First-principles data

Cd₄Zn₂S₃Te₃ in P3m1, neutral oxygen interstitial (Oᵢ), pure-element reservoirs, 36-atom supercell; r2SCAN; ΔEf -0.1 eV
FeTeO₃F in P2₁/c, neutral vacancy on the oxygen sublattice (V_O) (site 1 of 3), pure-element reservoirs, 48-atom supercell; PBEsol (remark: not the ground state); ΔEf 2.8 eV
Ba₅Bi₃O in Fmmm, neutral vacancy on the barium sublattice (V_Ba) (12-fold site), pure-element reservoirs, 36-atom supercell; r2SCAN+D3(BJ); ΔEf 3.0 eV
Ti₆C₅F in C2/m, neutral vacancy on the carbon sublattice (V_C) (site 3 of 3), pure-element reservoirs, 36-atom supercell; BEEF-vdW (remark: doubtful: it includes the strain energy of another functional's geometry); ΔEf 1.7 eV
Sr₂Ca₂Zn₃ in R3̄m, neutral vacancy on the zinc sublattice (V_Zn) (11-fold site), pure-element reservoirs, 28-atom supercell; vdW-DF-C09 (remark: doubtful: it includes the strain energy of another functional's geometry); ΔEf 0.8 eV
AlB₄N₅ in Imm2, neutral aluminum-on-boron antisite defect (Al_B) (site 2 of 2), pure-element reservoirs, 50-atom supercell; r2SCAN+rVV10 (remark: doubtful: the cell isn't fully relaxed); ΔEf 1.1 eV
Mg3RhPt2 in P-3m1, neutral Pt vacancy (site 2 of 3), 48-atom cell, from the pure elements; BLYP (remark: doubtful: it includes the strain energy of another functional's geometry); ΔEf 1.4 eV
Y2Pd2Al in P4/mbm, neutral Pd vacancy, 30-atom cell, from the pure elements; r2SCAN; ΔEf 1.6 eV